HSE06-D3(BJ)//r2SCAN+rVV10 run on monoclinic HfO2(-111) bearing 2.3 terminal OH and 2.3 bridging OH per nm² (hydroxylated), reaction OH* + N2H4 → NHNH2* + H2O (surface group's replacement), cell area 1.31 nm² finished: calculated HOMO–LUMO gap of the thin slab before reaction (including surface states) = 5.93 eV, E_HOMO − E_vac of the slab before the reaction step = -7.76 eV, vacuum-aligned lowest empty level of the slab before the surface reaction = -1.83 eV, calculated band gap of the thin slab after the reaction step (surface states included, any gas-phase product removed) = 4.62 eV, vacuum-referenced highest occupied level of the reacted slab once any volatile product has desorbed = -5.88 eV, lowest unoccupied orbital energy of the slab on the vacuum scale after the step, once any gaseous product has left = -1.25 eV
HSE06-D3(BJ)//r2SCAN+rVV10 run on (2×1)-reconstructed Si0.5Ge0.5(100) surface with each dimer atom terminated by one hydrogen atom, etch step (*Ge)SiH3 + *Ge-H → *Ge + *Ge + SiH4(g) (SiH4 leaving, with a neighbour's H; once the site has reacted with 2 H2), scission of the 2.39 Å bond at the Si with starting bonds Si-H 1.48, 1.48, 1.49 Å and Si-Ge 2.39 Å, in-plane cell area 1.22 nm² (remark: its k-points omit Γ, so the gap may be too wide; one random arrangement of the alloy) finished: calculated HOMO–LUMO gap of the thin slab before the step, including surface states = 2.16 eV, E_HOMO − E_vac of the slab before reaction = -5.30 eV, LUMO level of the slab before the etch step (E_vac = 0) = -3.14 eV, calculated HOMO–LUMO gap of the thin slab at the transition state, including surface states = 0.88 eV
HSE06-D3(BJ)//r2SCAN+rVV10 run on β-Si3N4(0001) with 6.0 F and 6.0 NH per nm², etch step (*N)SiF3 + H(g) → *N• + SiHF3(g) (H• breaking the last Si-N back bond, from the Si side; once the site has reacted with 2 HF), 1.50 nm² cell (remark: one edge is a state of the slab's back) finished: calculated HOMO–LUMO gap of the thin slab before the step, including surface states = 4.99 eV, E_HOMO − E_vac of the slab before reaction = -7.04 eV, LUMO level of the slab before the etch step (E_vac = 0) = -2.06 eV, calculated HOMO–LUMO gap of the thin slab at the transition state, including surface states = 1.71 eV, calculated band gap Eg of the thin slab after reaction (surface states included, any gas-phase product removed) = 2.08 eV, vacuum-referenced energy of the slab's highest occupied state after reaction and desorption of any volatile product = -6.84 eV
r2SCAN+rVV10 run on H-Si(110) surface with each top Si atom singly terminated, etch step (*Si)(*SiH)2Si• + ClF3(g) → (*Si)(*SiH)2SiF + ClF2(g) (the dangling bond taking F from ClF3), cell area 1.25 nm² (remark: its k-points omit Γ, so the gap may be too wide) finished: calculated HOMO–LUMO gap of the thin slab before the step, including surface states = 1.21 eV